Simulation summary

Pt3AuIn7Sn (R3m) was studied in r2SCAN+rVV10, for the best-conducting or the mean polarisation, where its first plasmon energy E_p (best-conducting or mean polarisation) equals 12.93 eV.
mercury telluride (HgTe2) (P-4m2) was studied in r2SCAN+rVV10, for the best-conducting or the mean polarisation (remark: above a zero of ε1 at 4.60 eV that is too damped to count), where its first plasmon energy E_p (best-conducting or mean polarisation) equals 11.92 eV.
Within r2SCAN, for the best-conducting or the mean polarisation, Li4Bi3 intermetallic (Immm) is found to have a first plasmon energy E_p (best-conducting or mean polarisation) of 3.58 eV.
cesium antimonide (Cs8Sb) (I4/m) was studied in r2SCAN, for the best-conducting or the mean polarisation, where its first plasmon energy E_p (best-conducting or mean polarisation) equals 2.05 eV.